gaseous Rh(CH3O)2F4
functional: ωB97M-V//ωB97X-D3(BJ)
remark: the doublet is spin-contaminated, so the true gap may be twice this
doublet energy relative to the quartet state: 3.6 kJ mol⁻¹

monoclinic ZrO2 (space group P21/c), Nb on Zr's site next to Y on Zr's site, charge -1, spin 1/2, about C1 symmetry, nucleus: O with 1 Nb at 2.01 Å, 1 Zr at 2.02 Å and 1 Y at 2.19 Å, 2.01 Å from the atom with the most spin
functional: PBEsol on HSE06 geometries
isotropic hyperfine parameter a for ¹⁷O: 2.04 MHz
anisotropic ¹⁷O hyperfine coupling constant b (A∥ = a + 2b): -1.63 MHz
¹⁷O quadrupole coupling constant: 1.61 MHz
integrated spin magnetization in the atom's Voronoi volume: 0.011 electrons

a single Ta adatom on Ru(10-10)
functional: DFT (PBEsol)
nearest-neighbor Ru distance at the lowest-energy site: 2.45 Å
adatom height at the lowest-energy site, relative to the outermost atom of the clean surface: 1.38 Å
Bader charge at the most stable site: 0.86 e
size of the adatom's Hirshfeld spin moment at its lowest-energy binding site: 0.00 μB

(CH3)3CNH2 adsorbed on (111)-oriented rhodium after prior adsorption of 1.9 C₅H₅ groups per nm², surface cell area 1.57 nm²
functional: RPBE//rev-vdW-DF2
remark: the same calculation in rev-vdW-DF2 missed its lab check on clean surfaces
adsorption energy E_ads (negative = bound): 0.10 eV